Simulation summary

## calcium zirconium selenide Ca6ZrSe8 in Fm-3m, -2.25% biaxial strain in the (001) plane, other dimensions held
PET-MAD-S 1.6 (machine-learned potential) results
energy relative to the unstrained structure: 10.56 meV/atom
average in-plane stress (tensile positive): -2.933 GPa

## B5Bi2As2Sb in R3m, +2% biaxial strain in the (0001) plane, other dimensions held
r2SCAN results
energy relative to the unstrained structure: 11.04 meV/atom
average in-plane stress (tensile positive): 4.878 GPa

## BaAsF in Cmcm, -1% biaxial strain in the (001) plane
r2SCAN+SOC results
energy relative to the unstrained structure: 1.627 meV/atom
average in-plane stress (tensile positive): -1.089 GPa

## cadmium mercury zinc selenide Cd2Hg2ZnSe5 in Cm, -1.5% biaxial strain in the (001) plane
LDA results
energy relative to the unstrained structure: 2.059 meV/atom
average in-plane stress (tensile positive): -0.835 GPa